DFT results

1. NaBiF₄ in #123: self-consistent phonons (a learned potential corrected by r2SCAN, on DFT's structure as the potential relaxed it when warm) static ω of the softest cell-doubling phonon (T = 300 K, SCPH, r²SCAN-corrected ML potential) -51 cm⁻¹, static SCPH frequency of the lowest zone-center optical mode at 300 K using an r2SCAN-corrected MLIP 77 cm⁻¹, SCPH static frequency of the lowest Γ-point optical mode (if polar) at 300 K with an r2SCAN-corrected MLIP 77 cm⁻¹, SCPH lowest static phonon frequency of the superlattice at 300 K with an interatomic potential corrected to the r2SCAN level -51 cm⁻¹, equilibrium volume at 300 K (SCPH, r2SCAN-corrected MLIP) 14.55 Å^3/atom, degree of anharmonicity σ at 300 K from SCPH, as relaxed with a machine-learning potential corrected to r²SCAN 0.39